DFT results

formula & space group & case & method & remark & result & lab value \\
\hline
tetragonal ordered Mg0.5Zn0.5Te & P-4m2 & conduction electrons & HSE06 with spin–orbit coupling & - & thermopower at 900 K for a doping level of 1e+18 cm⁻³ -448 μV/K; thermopower at 900 K for a doping level of 1e+19 cm⁻³ -265 μV/K; thermopower at 900 K for a doping level of 1e+20 cm⁻³ -146 μV/K & - \\
matlockite (PbClF) & - & - & r2SCAN meta-GGA & - & ΔE_f -2.04 eV/atom & formation enthalpy -534.7 kJ/mol (298 K) \\
cubic LaSr3P3 & P213 & - & r²SCAN+rVV10 and r²SCAN & signs depend on the cell's orientation & piezoelectric charge constant (d14) 11.8 pC/N & - \\
monoclinic V4SrO10 & Cm & - & r²SCAN+U and HSE06 & - & frequency of the strongest IR mode 486 1/cm; integrated molar absorption coefficient of the strongest IR band 5487 km/mol; total IR intensity 18272 km/mol; ω_LO,max 1043 1/cm & - \\
tetragonal Cd2OTe & I-42d & free holes & r²SCAN with spin–orbit coupling & The undoped crystal's own electrons and holes change the coefficient by 10 μV/K or more up to 10²⁰ per cm³ at 300 K, up to 10²⁰ at 600 K and up to 10²¹ at 900 K, and the second set's often at heavier doping and lower temperature too. Those values, of which some even have their sign reversed, hang on the gap, and on giving electrons and holes the same relaxation time. r2SCAN usually makes a gap too narrow. HSE06 gives these bands a gap of 0.41 eV & peak τ-scaled power factor σS²/τ at 300 K 20 ×10¹⁰ W/(m K² s); peak τ-scaled power factor σS²/τ at 600 K 34 ×10¹⁰ W/(m K² s); peak τ-scaled power factor σS²/τ at 900 K 37 ×10¹⁰ W/(m K² s) & - \\
arsenopyrite-type RuSbTe & P21/c & - & HSE06 hybrid DFT & - & high-frequency relative permittivity 18.0; refractive index n 4.24; double refraction 0.095; sub-bandgap reflectance 0.383; α_el 13.6 Å³ per formula unit & - \\
monoclinic Cd2P3I & C2/c & at 600 K & r2SCAN meta-GGA & - & third- to second-order force ratio F_3/F_2 in percent at classical thermal displacements 23; percentage contribution of four-phonon processes to the scattering of heat-carrying phonons 28; tunnelling contribution as a percentage of thermal conductivity 12 & - \\
CoAuSe2 & R-3m & - & r²SCAN with spin–orbit coupling & The undoped crystal's own electrons and holes change the coefficient by 10 μV/K or more up to 10²⁰ per cm³ at 300 K, up to 10²⁰ at 600 K and up to 10²¹ at 900 K, and the second set's often at heavier doping and lower temperature too. Those values, of which some even have their sign reversed, hang on the overlap, and on giving electrons and holes the same relaxation time. r2SCAN can close a real gap. HSE06 gives these bands a gap of 0.36 eV & S_undoped(300 K) -67 μV/K; S_undoped(600 K) -87 μV/K; S_undoped(900 K) -95 μV/K & - \\
rhombohedral Al2Zn3Se6 & R3 & at 600 K & r2SCAN meta-GGA & - & 50% quantile of the κ_L-weighted phonon frequency distribution 35 1/cm; 90% quantile of the κ_L-weighted phonon frequency distribution 64 1/cm & - \\
orthorhombic MnGdO3 & - & at 600 K & r²SCAN+U & - & lattice thermal conductivity 3.1 W/(m·K); k_L (no isotope scattering) 3.1 W/(m·K); lattice thermal conductivity at a grain size of 100 nm 2.6 W/(m·K); phononic thermal diffusivity 0.92 mm²/s; volumetric heat capacity at constant volume 3.34 MJ/(m³ K); heat-capacity-weighted anharmonic linewidth-to-frequency ratio in percent 4.2 & - \\
Cs2CoSiO4 & Cmc21 & - & r²SCAN+U & - & pressure shift rate of the highest-frequency vibrational mode 5.7 cm-1/GPa; −∂ln ν/∂ln V for the topmost phonon mode 0.22; minimum mode Grüneisen parameter γ_min (ω ≥ 50 cm-1) 0.1; B 38 GPa & - \\
monoclinic Bi2Ba2O2S3 & C2/m & - & HSE06 with spin–orbit coupling & - & intrinsic Seebeck coefficient along the direction of highest electrical conductivity at 900 K -563 μV/K; zero-doping Seebeck coefficient at 900 K in the second most conductive principal direction 1132 μV/K; S (undoped, third-best conducting axis, 900 K) 1042 μV/K & - \\
monoclinic BaVO6As & P21/c & at 600 K & r2SCAN meta-GGA & - & lattice thermal conductivity along the a axis within a single 100 nm grain 0.72 W/(m·K); intragrain lattice thermal conductivity along b for a grain size of 100 nm 1.1 W/(m·K); grain-interior phonon thermal conductivity parallel to c at 100 nm grain size 1.2 W/(m·K) & - \\
orthorhombic Ga5Co6Fe & Cmmm & - & r2SCAN meta-GGA & - & √⟨u_a²⟩ of Fe at 298 K 0.064 Å; rms vibrational amplitude of Fe in the b direction at 298 K 0.064 Å; root-mean-square displacement of iron along the c axis at 298 K 0.062 Å; √⟨u_a²⟩ of Co at 298 K 0.068 Å; rms vibrational amplitude of Co in the b direction at 298 K 0.069 Å; root-mean-square displacement of cobalt along the c axis at 298 K 0.066 Å & - \\
quaternary Heusler AlCoFeTi & - & conduction electrons & HSE06 with spin–orbit coupling & - & thermopower at 600 K for a doping level of 1e+18 cm⁻³ -794 μV/K; thermopower at 600 K for a doping level of 1e+19 cm⁻³ -595 μV/K; thermopower at 600 K for a doping level of 1e+20 cm⁻³ -398 μV/K; thermopower at 600 K for a doping level of 1e+21 cm⁻³ -206 μV/K & - \\
orthorhombic AlSr2SbTe5 & Cmc21 & - & r²SCAN+rVV10 & - & isochoric specific heat capacity (298 K) 0.226 J/(g K) & - \\